DFT results

According to DFT (r2SCAN), Ga1 Mn2 V1 (space group P4/mmm, no. 123) has an interband part of Im ε(ω) at a photon energy of 3 eV of 19 and an interband part of Im ε(ω) at a photon energy of 5 eV of 9.1. According to DFT (r2SCAN), Cu4 Sc1 Y1 (space group F-43m, no. 216) has an interband part of Im ε(ω) at a photon energy of 3 eV of 8.4 and an interband part of Im ε(ω) at a photon energy of 5 eV of 8.8. According to DFT (r2SCAN), Cu3 Pd2 Pt1 (space group Cmmm, no. 65) has an interband part of Im ε(ω) at a photon energy of 0.5 eV of 38, an interband part of Im ε(ω) at a photon energy of 0.75 eV of 35, an interband part of Im ε(ω) at a photon energy of 1 eV of 33, an interband part of Im ε(ω) at a photon energy of 1.25 eV of 26, an interband part of Im ε(ω) at a photon energy of 1.5 eV of 22 and an interband part of Im ε(ω) at a photon energy of 2 eV of 15. At the DFT (r2SCAN) level, Mo8 Nb1 W2 (space group C2/m, no. 12) shows an interband part of Im ε(ω) at a photon energy of 0.5 eV of 38, an interband part of Im ε(ω) at a photon energy of 0.75 eV of 22, an interband part of Im ε(ω) at a photon energy of 1 eV of 24, an interband part of Im ε(ω) at a photon energy of 1.25 eV of 25, an interband part of Im ε(ω) at a photon energy of 1.5 eV of 29 and an interband part of Im ε(ω) at a photon energy of 2 eV of 29. At the DFT (r2SCAN) level, Au8 Ca1 Pd4 (space group I4/mmm, no. 139) shows an interband part of Im ε(ω) at a photon energy of 3 eV of 11 and an interband part of Im ε(ω) at a photon energy of 5 eV of 4.6. At the DFT (r2SCAN) level, Cr1 Ni9 Zr2 (space group P4/mmm, no. 123) shows an interband part of Im ε(ω) at a photon energy of 0.5 eV of 29, an interband part of Im ε(ω) at a photon energy of 0.75 eV of 25, an interband part of Im ε(ω) at a photon energy of 1 eV of 31, an interband part of Im ε(ω) at a photon energy of 1.25 eV of 33, an interband part of Im ε(ω) at a photon energy of 1.5 eV of 44 and an interband part of Im ε(ω) at a photon energy of 2 eV of 39. At the DFT (r2SCAN) level, Na1 Zn13 (space group Fm-3c, no. 226) shows an interband part of Im ε(ω) at a photon energy of 0.5 eV of 15, an interband part of Im ε(ω) at a photon energy of 0.75 eV of 57, an interband part of Im ε(ω) at a photon energy of 1 eV of 58, an interband part of Im ε(ω) at a photon energy of 1.25 eV of 74, an interband part of Im ε(ω) at a photon energy of 1.5 eV of 74 and an interband part of Im ε(ω) at a photon energy of 2 eV of 37. At the DFT (r2SCAN) level, In1 La1 Pd1 Rh1 (space group P-3m1, no. 164) shows an interband part of Im ε(ω) at a photon energy of 3 eV of 11 and an interband part of Im ε(ω) at a photon energy of 5 eV of 6.8. At the DFT (r2SCAN) level, Al1 Cu1 Ga1 (space group P4/nmm, no. 129) shows an interband part of Im ε(ω) at a photon energy of 0.5 eV of 67, an interband part of Im ε(ω) at a photon energy of 0.75 eV of 34, an interband part of Im ε(ω) at a photon energy of 1 eV of 14, an interband part of Im ε(ω) at a photon energy of 1.25 eV of 9.9, an interband part of Im ε(ω) at a photon energy of 1.5 eV of 9.0 and an interband part of Im ε(ω) at a photon energy of 2 eV of 12. According to DFT (r2SCAN), V2Rh3Pt3 (space group P-6m2) has an interband part of Im ε(ω) at a photon energy of 3 eV of 24 and an interband part of Im ε(ω) at a photon energy of 5 eV of 7.0. At the DFT (r2SCAN) level, MgMoB4 (space group Immm) shows an interband part of Im ε(ω) at a photon energy of 0.5 eV of 69, an interband part of Im ε(ω) at a photon energy of 0.75 eV of 47, an interband part of Im ε(ω) at a photon energy of 1 eV of 32, an interband part of Im ε(ω) at a photon energy of 1.25 eV of 24, an interband part of Im ε(ω) at a photon energy of 1.5 eV of 15 and an interband part of Im ε(ω) at a photon energy of 2 eV of 11. At the DFT (r2SCAN) level, Al2 Ni1 Sc6 (space group P-62m, no. 189) shows an interband part of Im ε(ω) at a photon energy of 0.5 eV of 37, an interband part of Im ε(ω) at a photon energy of 0.75 eV of 36, an interband part of Im ε(ω) at a photon energy of 1 eV of 32, an interband part of Im ε(ω) at a photon energy of 1.25 eV of 24, an interband part of Im ε(ω) at a photon energy of 1.5 eV of 21 and an interband part of Im ε(ω) at a photon energy of 2 eV of 14. At the DFT (r2SCAN) level, Au1 Bi1 Pd1 (space group I4mm, no. 107) shows an interband part of Im ε(ω) at a photon energy of 3 eV of 14 and an interband part of Im ε(ω) at a photon energy of 5 eV of 6.7. At the DFT (r2SCAN) level, Pt4 Si4 Sr1 Y1 (space group P4mm, no. 99) shows an interband part of Im ε(ω) at a photon energy of 0.5 eV of 49, an interband part of Im ε(ω) at a photon energy of 0.75 eV of 50, an interband part of Im ε(ω) at a photon energy of 1 eV of 39, an interband part of Im ε(ω) at a photon energy of 1.25 eV of 27, an interband part of Im ε(ω) at a photon energy of 1.5 eV of 16 and an interband part of Im ε(ω) at a photon energy of 2 eV of 9.7. At the DFT (r2SCAN) level, Co3 In1 Sn2 (space group P6/mmm, no. 191) shows an interband part of Im ε(ω) at a photon energy of 0.5 eV of 39, an interband part of Im ε(ω) at a photon energy of 0.75 eV of 51, an interband part of Im ε(ω) at a photon energy of 1 eV of 29, an interband part of Im ε(ω) at a photon energy of 1.25 eV of 25, an interband part of Im ε(ω) at a photon energy of 1.5 eV of 23 and an interband part of Im ε(ω) at a photon energy of 2 eV of 17. At the DFT (r2SCAN) level, Ba4 Ca1 O12 Sb3 (space group Im-3m, no. 229) shows an interband part of Im ε(ω) at a photon energy of 0.5 eV of 0.04, an interband part of Im ε(ω) at a photon energy of 0.75 eV of 0.08, an interband part of Im ε(ω) at a photon energy of 1 eV of 0.02, an interband part of Im ε(ω) at a photon energy of 1.25 eV of 0.02, an interband part of Im ε(ω) at a photon energy of 1.5 eV of 0.02 and an interband part of Im ε(ω) at a photon energy of 2 eV of 0.08. According to DFT (r2SCAN), Al3 Ir1 Zr3 (space group Cmcm, no. 63) has an interband part of Im ε(ω) at a photon energy of 0.5 eV of 59, an interband part of Im ε(ω) at a photon energy of 0.75 eV of 40, an interband part of Im ε(ω) at a photon energy of 1 eV of 31, an interband part of Im ε(ω) at a photon energy of 1.25 eV of 27, an interband part of Im ε(ω) at a photon energy of 1.5 eV of 21 and an interband part of Im ε(ω) at a photon energy of 2 eV of 18. According to r2SCAN+rVV10, Y3Te2S (space group P-3m1) has an interband part of Im ε(ω) at a photon energy of 3 eV of 3.3 and an interband part of Im ε(ω) at a photon energy of 5 eV of 7.5. At the DFT (r2SCAN) level, Au1 Ba1 In1 Sr1 (space group Amm2, no. 38) shows an interband part of Im ε(ω) at a photon energy of 0.5 eV of 48, an interband part of Im ε(ω) at a photon energy of 0.75 eV of 33, an interband part of Im ε(ω) at a photon energy of 1 eV of 22, an interband part of Im ε(ω) at a photon energy of 1.25 eV of 15, an interband part of Im ε(ω) at a photon energy of 1.5 eV of 16 and an interband part of Im ε(ω) at a photon energy of 2 eV of 7.9. At the DFT (r2SCAN) level, HfTiCuZn (space group F-43m) shows an interband part of Im ε(ω) at a photon energy of 0.5 eV of 31, an interband part of Im ε(ω) at a photon energy of 0.75 eV of 31, an interband part of Im ε(ω) at a photon energy of 1 eV of 28, an interband part of Im ε(ω) at a photon energy of 1.25 eV of 27, an interband part of Im ε(ω) at a photon energy of 1.5 eV of 21 and an interband part of Im ε(ω) at a photon energy of 2 eV of 13. According to DFT (r2SCAN), Ir1 Rh9 V2 (space group P4/mmm, no. 123) has an interband part of Im ε(ω) at a photon energy of 3 eV of 20 and an interband part of Im ε(ω) at a photon energy of 5 eV of 5.0. According to DFT (r2SCAN), Ti4Nb4Ru (space group Fmmm) has an interband part of Im ε(ω) at a photon energy of 3 eV of 20 and an interband part of Im ε(ω) at a photon energy of 5 eV of 13. At the DFT (r2SCAN) level, H6 Ni2 Sc1 Ti1 (space group Amm2, no. 38) shows an interband part of Im ε(ω) at a photon energy of 0.5 eV of 36, an interband part of Im ε(ω) at a photon energy of 0.75 eV of 24, an interband part of Im ε(ω) at a photon energy of 1 eV of 15, an interband part of Im ε(ω) at a photon energy of 1.25 eV of 13, an interband part of Im ε(ω) at a photon energy of 1.5 eV of 12 and an interband part of Im ε(ω) at a photon energy of 2 eV of 11. According to DFT (r2SCAN), L12 MnPd3 (space group Pm-3m) has an interband part of Im ε(ω) at a photon energy of 0.5 eV of 110, an interband part of Im ε(ω) at a photon energy of 0.75 eV of 68, an interband part of Im ε(ω) at a photon energy of 1 eV of 40, an interband part of Im ε(ω) at a photon energy of 1.25 eV of 28, an interband part of Im ε(ω) at a photon energy of 1.5 eV of 26 and an interband part of Im ε(ω) at a photon energy of 2 eV of 20.